| compound | case | functional | remark | lower estimate of log10 of the relative uptake rate, Ru(0001) vs. HfO2, at T = 150 °C | lower estimate of log10 of the relative uptake rate, Ru(0001) vs. HfO2, at T = 250 °C | lower estimate of log10 of the relative uptake rate, Ru(0001) vs. HfO2, at T = 350 °C | upper bound of log_10(r_Ru(0001)/r_HfO2), r = uptake rate, at 150 °C | upper bound of log_10(r_Ru(0001)/r_HfO2), r = uptake rate, at 250 °C | upper bound of log_10(r_Ru(0001)/r_HfO2), r = uptake rate, at 350 °C |
|---|---|---|---|---|---|---|---|---|---|
| bare Ru(0001) vs. a-HfO2 (6.7 OH/nm²) | initial uptake of tricarbonyl(trimethylenemethane)ruthenium after the inhibitor butanal (100 Pa; a layer with a one-molecule gap in each cell wherever it stays), under 10 Pa of precursor | transition-state theory on r2SCAN+rVV10 (no better than guessing on published processes) | this method missed its lab check on sticking probabilities; first steps on ideal surfaces, not a film's selectivity; one patch of a glass that a learned potential made; the limits are for a further step that takes 1 s or no time; this approach missed its lab check on selectivity; uptake on HfO2 is rough; uptake on Ru(0001) is rough | 9.7 | 8.4 | 7.4 | 11.4 | 11.3 | 9.7 |